Computed values

[DFT (PBEsol)] BaPbZr2O6 (#146): volume = 15.6 Å³/atom
[TASK] Mg2Al3B10 (#191), Ag atom occupying a Mg lattice site, x_Ag = 25%: density of states within about 0.4 eV of the Fermi level = 0.097 states/eV per atom